DFT results

| Formula | Symmetry | System | Functional | Average nearest-neighbor distance ⟨dNN⟩ [Å] | Geometric slab thickness excluding atomic radii [Å] | Separation of the closest pair of atoms [Å] |
|---|---|---|---|---|---|---|
| SnPd2Dy | Fm-3m | (110) surface plane, film 7.1 angstroms in thickness | DFT (PBEsol) | 2.792 | 5.074 | 2.711 |